- Pt₃AgCu₈, (001)-cut slab, about 13 Å thick ({111} on the underlying cubic axes): HISS calculated bandgap 0.0 eV